Computed values

bare (100) face of TiN, surface Ti atom (bonded to H and 5 N, and to B of the adsorbate; 0.1 Å below the adsorbate-free surface's top heavy atom; one of 2 alike) beside intact adsorbed BH3, adsorption density 0.86 nm⁻²; r2SCAN+rVV10; bond length Ti-H 2.02 Å; shortest bond length Ti-N 2.04 Å; longest bond length Ti-N 2.18 Å; bond length Ti-B (to the adsorbate) 2.51 Å
TiO₂(110) (rutile, clean surface), surface Ti atom (bonded to H and 5 O; 1.0 Å below the adsorbate-free surface's top heavy atom) beside the adsorbed product of the step H2 → H* + H* (H2 dissociates at a bond to H), adsorption density 0.87 nm⁻²; r2SCAN+rVV10 (remark: the product may have lower forms); bond length Ti-H 1.71 Å; shortest bond length Ti-O 1.94 Å; longest bond length Ti-O 2.22 Å